First-principles data

r2SCAN meta-GGA run on NbCrGe [#189] finished: electrons per atom (filled shells, Ge 4p) = 3.0, band centre from the Fermi level (filled shells, Ge 4p) = -3.73 eV